Calculated properties

Q: What does r2SCAN+rVV10 give for Na$_{2}$Mg(SO$_{3}$)$_{2}$·2H$_{2}$O (P-1)?
A: The net magnetic moment is 0.0 μB/atom.

Q: What does r²SCAN give for YAg$_{2}$ScO$_{4}$ (P2/c)?
A: The net magnetic moment is 0.0 μB/atom.

Q: What does r2SCAN+rVV10 give for NiCo$_{3}$S$_{4}$ (C2/m)?
A: The net magnetic moment is 0.0 μB/atom.

Task: estimate the GGA-PBEsol result for Pd$_{12}$GeSi$_{5}$ (P-62m).
Answer: net magnetic moment 0.0 μB/atom

Task: estimate the r2SCAN+U result for AlV$_{2}$F$_{9}$ (P-3m1) (remark: the magnetic order is undecided).
Answer: net magnetic moment 0.0 μB/atom

Task: estimate the r²SCAN result for BiMoO$_{4}$ (C2/c).
Answer: net magnetic moment 0.1 μB/atom

Task: estimate the r2SCAN+U result for BaU$_{2}$O$_{6}$ (Fm-3m).
Answer: net magnetic moment 0.0 μB/atom

Task: estimate the r²SCAN result for Zr3Ti2Mn3 (R-3m).
Answer: net magnetic moment 0.1 μB/atom

Task: estimate the r2SCAN+rVV10 result for Th3SbAs3 (R3c).
Answer: net magnetic moment 0.0 μB/atom

Q: What does r²SCAN give for LuScV2Ge2 (I4mm)?
A: The net magnetic moment is 0.0 μB/atom.

Task: estimate the r2SCAN+U result for Mn$_{3}$WO$_{6}$ (R-3).
Answer: net magnetic moment 0.0 μB/atom

Q: What does r2SCAN+rVV10 give for RbAgMoS$_{4}$ (I-4)?
A: The net magnetic moment is 0.0 μB/atom.